Within r2SCAN, HfPd5Zn4 [P4/mmm] is found to have a perceptual lightness L* of 79, a CIELAB a* of 5, a CIELAB b* (+ yellow, − blue) of 9 and a chroma C* of 11.
SrMg2Zn4 [I4/mmm] was studied in r2SCAN, where its C11 equals 134 GPa, its C12 equals 15.7 GPa, its C13 equals 17.1 GPa, its C33 equals 88.6 GPa, its C44 equals 6.8 GPa and its C66 equals 29.7 GPa.